Calculated properties

According to DFT (r2SCAN), an O atom (bonded to 2 In and 2 Zn; to 3 In and 2 Zn without the defect; 3.07 Å from the defect) at an O vacancy (charge 0; the missing O was bonded to 2 In and 1 Zn; nearest metals In at 1.6 Å, Zn at 1.6 Å, In at 2.1 Å, Zn at 2.9 Å and Zn at 3.2 Å) in a-In-Zn-O (cation ratio In:Zn = 1:2) (remark: such values missed their lab check; a learned potential made the glass) has a ¹⁷O quadrupolar coupling constant C_Q of -1.96 MHz and a η_Q of 0.69.
At the LAK on r²SCAN geometries level, an O atom (bonded to 3 In and 1 Zn; 3.33 Å from the defect) at an O vacancy holding one H (charge +1; as H on metal; the missing O was bonded to 3 In; nearest metals In at 2.1 Å, In at 2.2 Å, In at 2.5 Å, Zn at 3.1 Å and Zn at 3.1 Å) in amorphous In-Zn oxide (In:Zn = 2:1) (remark: such values missed their lab check; a learned potential made the glass) shows a ¹⁷O quadrupolar coupling constant C_Q of 2.93 MHz.
According to LAK on r²SCAN geometries, an O atom (bonded to 2 In and 2 Ga; 2.77 Å from the defect) at an O vacancy holding two H (charge +2; as one H on metal and a hydroxyl; the missing O was bonded to 1 In and 2 Ga; nearest metals Ga at 1.9 Å, Ga at 2.2 Å, In at 2.8 Å, In at 3.4 Å and In at 3.5 Å) in amorphous In-Ga-Zn oxide (In:Ga:Zn = 3:1:1) (remark: such values missed their lab check; a learned potential made the glass) has a ¹⁷O quadrupolar coupling constant C_Q of 2.66 MHz.
According to HSE06 on r²SCAN geometries, an O atom (bonded to 3 In; 3.02 Å from the defect) at an O vacancy holding one H (charge +1; as H on metal; the missing O was bonded to 1 In and 2 Zn; nearest metals Zn at 1.8 Å, Zn at 1.9 Å, In at 2.4 Å, In at 3.4 Å and Zn at 3.5 Å) in a-In-Zn-O (cation ratio In:Zn = 1:1) (remark: such values missed their lab check; a learned potential made the glass) has a ¹⁷O quadrupolar coupling constant C_Q of 6.07 MHz.
At the LAK on r²SCAN geometries level, an O atom (bonded to 2 In and 1 Ga; 2.94 Å from the defect) at an O vacancy holding two H (charge 0; as two H on metals; the missing O was bonded to 2 In and 2 Ga; nearest metals Ga at 2.2 Å, In at 2.3 Å, In at 2.4 Å, Ga at 2.5 Å and In at 3.4 Å) in amorphous In-Ga-Zn oxide (In:Ga:Zn = 2:3:1) (remark: such values missed their lab check; a learned potential made the glass) shows a ¹⁷O quadrupolar coupling constant C_Q of 5.12 MHz.
According to LAK on r²SCAN geometries, an O atom (bonded to 4 Zn; 2.87 Å from the defect) at an O vacancy holding one H (charge -1; as H on metal; the missing O was bonded to 2 Ga and 1 Zn; nearest metals Ga at 1.6 Å, Zn at 2.0 Å, Ga at 2.9 Å, Zn at 3.0 Å and Zn at 3.3 Å) in amorphous Ga-Zn oxide (Ga:Zn = 1:5) (remark: such values missed their lab check; a learned potential made the glass; metals trap two of the electrons, and in HSE06 such forms are almost never as stable as charge +1) has a ¹⁷O quadrupolar coupling constant C_Q of 2.43 MHz.
According to HSE06 on r²SCAN geometries, an O atom (bonded to 3 In at 2.03 to 2.09 Å) in amorphous In2O3 (defect-free, quenched sample 6) (remark: such values missed their lab check; a learned potential made the glass) has a ¹⁷O quadrupolar coupling constant C_Q of 5.35 MHz.
At the LAK on r²SCAN geometries level, an O atom (bonded to 1 In, 1 Ga and 1 Zn; 2.66 Å from the defect) at an O vacancy (charge 0; the missing O was bonded to 2 In, 1 Ga and 1 Zn; nearest metals In at 1.7 Å, In at 1.9 Å, Zn at 2.6 Å, Ga at 3.2 Å and Ga at 3.3 Å) in amorphous mixed oxide of indium, gallium and zinc in the atomic proportions 5:1:3 (remark: such values missed their lab check; a learned potential made the glass) shows a ¹⁷O quadrupolar coupling constant C_Q of 4.74 MHz.
At the LAK on r²SCAN geometries level, an O atom (bonded to 2 In and 1 Ga; 3.49 Å from the defect) at an O vacancy holding one H (charge +1; as H on metal; the missing O was bonded to 1 In and 2 Ga; nearest metals Ga at 1.9 Å, In at 2.3 Å, Ga at 2.5 Å, Ga at 2.8 Å and Ga at 3.5 Å) in a-In-Ga-O (cation ratio In:Ga = 1:2) (remark: such values missed their lab check; a learned potential made the glass) shows a ¹⁷O quadrupolar coupling constant C_Q of 4.61 MHz.
At the HSE06 on r²SCAN geometries level, an O atom (bonded to 3 In at 2.04 to 2.14 Å) in a-In-Ga-O (cation ratio In:Ga = 3:1) (defect-free, quenched sample 6) (remark: such values missed their lab check; a learned potential made the glass) shows a ¹⁷O quadrupolar coupling constant C_Q of 5.22 MHz.
At the DFT (r2SCAN) level, an O atom (bonded to 2 Ga and 1 Zn at 1.81 to 2.06 Å) in a-Ga-Zn-O (cation ratio Ga:Zn = 2:1) (defect-free, quenched sample 8) (remark: such values missed their lab check; a learned potential made the glass) shows a ¹⁷O quadrupolar coupling constant C_Q of 4.93 MHz and a η_Q of 0.78.
At the DFT (r2SCAN) level, an O atom (bonded to 1 In, 1 Ga and 2 Zn; 3.88 Å from the defect) at interstitial H (charge -1; as H on metal; nearest metals In at 1.8 Å, Zn at 2.0 Å, In at 2.6 Å, Ga at 3.0 Å and Ga at 3.2 Å) in amorphous In-Ga-Zn oxide (In:Ga:Zn = 4:1:1) (remark: such values missed their lab check; a learned potential made the glass; usually not the lowest form at this charge) shows a ¹⁷O quadrupolar coupling constant C_Q of 2.50 MHz and a η_Q of 0.79.
At the DFT (r2SCAN) level, an O atom (bonded to 1 In and 2 Ga; 2.57 Å from the defect) at an O vacancy (charge +2; the missing O was bonded to 2 In, 1 Ga and 1 Zn; nearest metals Zn at 2.2 Å, In at 2.3 Å, In at 2.3 Å, Ga at 2.9 Å and Ga at 3.2 Å) in amorphous In-Ga-Zn oxide (In:Ga:Zn = 1:3:2) (remark: such values missed their lab check; a learned potential made the glass) shows a ¹⁷O quadrupolar coupling constant C_Q of 4.21 MHz and a η_Q of 0.36.
According to HSE06 on r²SCAN geometries, an O atom (bonded to 2 Ga and 1 Zn; 2.78 Å from the defect) at an O vacancy (charge +2; the missing O was bonded to 2 Ga and 1 Zn; nearest metals Ga at 2.1 Å, Ga at 2.5 Å, Zn at 2.6 Å, Ga at 2.9 Å and Ga at 3.3 Å) in a-Ga-Zn-O (cation ratio Ga:Zn = 5:1) (remark: such values missed their lab check; a learned potential made the glass; includes a lasting rearrangement of the glass) has a ¹⁷O quadrupolar coupling constant C_Q of 5.05 MHz.
At the DFT (r2SCAN) level, an O atom (bonded to 2 Ga and 1 Zn at 1.83 to 1.93 Å) (the lower in coupling of 2 such) in a-Ga-Zn-O (cation ratio Ga:Zn = 1:2) (defect-free, quenched sample 3) (remark: such values missed their lab check; a learned potential made the glass) shows a ¹⁷O quadrupolar coupling constant C_Q of 4.69 MHz and a η_Q of 0.26.
At the HSE06 on r²SCAN geometries level, an O atom (bonded to 3 Ga; to 2 Ga without the defect; 2.78 Å from the defect) at an O vacancy holding one H (charge -1; as H on metal; the missing O was bonded to 2 Ga and 1 Zn; nearest metals Zn at 1.7 Å, Ga at 1.7 Å, Ga at 2.1 Å, Zn at 3.4 Å and Ga at 3.5 Å) in amorphous Ga-Zn oxide (Ga:Zn = 1:1) (remark: such values missed their lab check; a learned potential made the glass; metals trap two of the electrons) shows a ¹⁷O quadrupolar coupling constant C_Q of 5.86 MHz.